{"compound": "Ba1 Cu1 F1 Se1", "space_group": "P4/nmm", "method": "HSE06", "computed band gap [eV]": 2.54, "measured": "band gap 3.0 eV (P4/nmm, 298 K, bulk, undoped)"}
{"compound": "Hf1 I1 N1", "space_group": "Pmmn", "method": "HSE06", "computed band gap [eV]": 2.64}